At the DFT (r2SCAN) level, an ultrathin sheet of Bi2BrClO2 (-2% biaxial strain in its plane) (remark: without LO-TO splitting) shows a highest phonon wavenumber at q = 0 (without LO–TO splitting) of 556 cm⁻¹.